MgCd2Te3 (space group Cmc21), light: lamp, lifetime: 1, gap: HSE06, bands: semilocal / AMSET (on r2SCAN's bands) / electron drift mobility in the PV cell 289.5 cm²/(V s) / hole mobility in the cell 23.4 cm²/(V s)
LiAlGe2As4 (space group I-4), light: sun, lifetime: 1, gap: HSE06, bands: semilocal / AMSET (on r2SCAN's bands) / electron drift mobility in the PV cell 932.4 cm²/(V s) / hole mobility in the cell 248.3 cm²/(V s)
BaAg2Se2 (space group I41/amd), light: 405, lifetime: 1, gap: HSE06, bands: semilocal / AMSET (on r2SCAN's bands) / electron drift mobility in the PV cell 24.2 cm²/(V s) / hole mobility in the cell 9.3 cm²/(V s)
Cs8Pb7ZnO12 (space group R3), light: 450, lifetime: 1, gap: G0W0, bands: semilocal / AMSET (on r2SCAN's bands) / electron drift mobility in the PV cell 36.1 cm²/(V s) / hole mobility in the cell 21.1 cm²/(V s)
Ga4AlAs5 (space group I-4m2), light: sun, lifetime: 1, gap: HSE06, bands: semilocal / AMSET (on r2SCAN's bands) / electron drift mobility in the PV cell 4736.3 cm²/(V s) / hole mobility in the cell 290.5 cm²/(V s)
CdZnTe2 (space group P-4m2), light: sun, lifetime: 1, gap: HSE06, bands: semilocal / AMSET (on r2SCAN's bands) / electron drift mobility in the PV cell 639.9 cm²/(V s) / hole mobility in the cell 66.8 cm²/(V s)
Ga2AlAs3 (space group Imm2), light: lamp, lifetime: 1, gap: HSE06, bands: semilocal / AMSET (on r2SCAN's bands) / electron drift mobility in the PV cell 3526.1 cm²/(V s) / hole mobility in the cell 260.8 cm²/(V s)
In4Ga3P3Se6 (space group F222), light: sun, lifetime: 1, gap: HSE06, bands: semilocal / AMSET (on r2SCAN's bands) / electron drift mobility in the PV cell 312.4 cm²/(V s) / hole mobility in the cell 35.4 cm²/(V s)